First-principles data

gaseous VMe4⁻, triplet, anion of: tetramethylvanadium
functional: ωB97X-D3(BJ)
zero-point energy E$_{ZP}$: 3.685 eV

gaseous Ta(OEt)3, name: triethoxotantalum
functional: ωB97X-D3(BJ)
zero-point energy E$_{ZP}$: 5.757 eV

gaseous ScS, name: scandium monosulfide
functional: ωB97X-D3(BJ)
zero-point energy E$_{ZP}$: 0.038 eV
harmonic wavenumber (ω$_e$): 618 cm^-1

gaseous Ni(C2H4)(CO), name: carbonyl(ethylene)nickel
functional: ωB97X-D3(BJ)
zero-point energy E$_{ZP}$: 1.671 eV

gaseous CH2=C=O⁻, doublet, anion of: ketene
functional: ωB97X-D3(BJ)
remark: the ion is at best metastable
zero-point energy E$_{ZP}$: 0.818 eV
min. harmonic vib. freq.: 478 cm^-1
ω$_{max}$ (harmonic): 3206 cm^-1

gaseous TaCl4(dmae)⁺, doublet, cation of: tetrachloro(2-dimethylaminoethoxo)tantalum
functional: ωB97X-D3(BJ)
zero-point energy E$_{ZP}$: 4.192 eV

gaseous HfCl2(NH3)⁺, doublet, cation of: amminedichlorohafnium
functional: ωB97X-D3(BJ)
zero-point energy E$_{ZP}$: 1.105 eV
min. harmonic vib. freq.: 35 cm^-1
ω$_{max}$ (harmonic): 3518 cm^-1

gaseous Sc(NH2), name: amidoscandium
functional: ωB97X-D3(BJ)
zero-point energy E$_{ZP}$: 0.631 eV

gaseous SiCl2(NEt2), name: dichloro(diethylamido)silicon
functional: ωB97X-D3(BJ)
zero-point energy E$_{ZP}$: 3.932 eV

gaseous Mo(EtCp)(CO), name: carbonyl(ethylcyclopentadienyl)molybdenum
functional: ωB97X-D3(BJ)
zero-point energy E$_{ZP}$: 4.074 eV

gaseous Zn(OMe)2⁺, doublet, cation of: dimethoxozinc
functional: ωB97X-D3(BJ)
zero-point energy E$_{ZP}$: 2.187 eV

gaseous Nb(OEt)4, name: tetraethoxoniobium
functional: ωB97X-D3(BJ)
zero-point energy E$_{ZP}$: 7.683 eV

gaseous PdCp(OH), name: (cyclopentadienyl)(hydroxo)palladium
functional: ωB97X-D3(BJ)
remark: a ground state's spin is unsure
zero-point energy E$_{ZP}$: 2.625 eV

gaseous AsH2(OiPr)⁻, doublet, anion of: isopropoxyarsine
functional: ωB97X-D3(BJ)
remark: the ion is at best metastable
zero-point energy E$_{ZP}$: 2.997 eV

gaseous ZnEt2(AsH3)⁺, doublet, cation of: (arsine)diethylzinc
functional: ωB97X-D3(BJ)
zero-point energy E$_{ZP}$: 4.156 eV

gaseous PbS⁺, doublet, cation of: lead monosulfide
functional: ωB97X-D3(BJ)
zero-point energy E$_{ZP}$: 0.024 eV
harmonic wavenumber (ω$_e$): 383 cm^-1

gaseous SnCl2Br2, name: dibromodichlorotin
functional: ωB97X-D3(BJ)
zero-point energy E$_{ZP}$: 0.116 eV
min. harmonic vib. freq.: 70 cm^-1
ω$_{max}$ (harmonic): 416 cm^-1

gaseous CoBr(CO)3, name: bromotricarbonylcobalt
functional: ωB97X-D3(BJ)
remark: a ground state's spin is unsure
zero-point energy E$_{ZP}$: 0.649 eV
min. harmonic vib. freq.: 39 cm^-1
ω$_{max}$ (harmonic): 2243 cm^-1

gaseous RhCl(NH2)⁺, triplet, cation of: amidochlororhodium
functional: ωB97X-D3(BJ)
zero-point energy E$_{ZP}$: 0.723 eV
min. harmonic vib. freq.: 158 cm^-1
ω$_{max}$ (harmonic): 3575 cm^-1

gaseous SnF3(NH2), name: amidotrifluorotin
functional: ωB97X-D3(BJ)
zero-point energy E$_{ZP}$: 0.856 eV
min. harmonic vib. freq.: 49 cm^-1
ω$_{max}$ (harmonic): 3661 cm^-1

gaseous TiCl4⁺, doublet, cation of: titanium tetrachloride
functional: ωB97X-D3(BJ)
zero-point energy E$_{ZP}$: 0.154 eV
min. harmonic vib. freq.: 84 cm^-1
ω$_{max}$ (harmonic): 594 cm^-1

gaseous IrCp⁻, quartet, anion of: (cyclopentadienyl)iridium
functional: ωB97X-D3(BJ)
zero-point energy E$_{ZP}$: 2.237 eV

gaseous O2, name: oxygen
functional: ωB97X-D3(BJ)
zero-point energy E$_{ZP}$: 0.107 eV
harmonic wavenumber (ω$_e$): 1719 cm^-1

gaseous GaF3, name: gallium trifluoride
functional: ωB97X-D3(BJ)
zero-point energy E$_{ZP}$: 0.171 eV